Crystal, Space group, Method, Result
MnFe2Al3, "Cmmm, orthorhombic", mBEEF, D(E) averaged from about 0.4 eV below to about 0.4 eV above E_F 0.556 states/eV per atom; spin polarization near the Fermi level -44.18 %; maximum local spin moment 3.163 μB
Ba2Co3IrAs4, "C222, orthorhombic", BLYP, D(E) averaged from about 0.4 eV below to about 0.4 eV above E_F 0.718 states/eV per atom; spin polarization near the Fermi level 9.33 %; maximum local spin moment 0.587 μB
MgIr3, "Imm2, orthorhombic", DFT (PBEsol), D(E) averaged from about 0.4 eV below to about 0.4 eV above E_F 0.550 states/eV per atom
ordered Hf0.5Zr0.5WV2Ge2, "I4mm, tetragonal", vdW-DF2, D(E) averaged from about 0.4 eV below to about 0.4 eV above E_F 0.619 states/eV per atom